When tetragonal ordered Sc2Zn0.5Cd0.5Ga (space group P4/mmm, no. 123) is calculated with vdW-DF, the D(E) averaged from about 0.2 eV below to about 0.2 eV above EF is 0.735 states/eV per atom.

We ran r²SCAN+rVV10 on rhombohedral GaCo2La2 (space group R-3m, no. 166) and found that its calculated energy gap is 0.00 eV.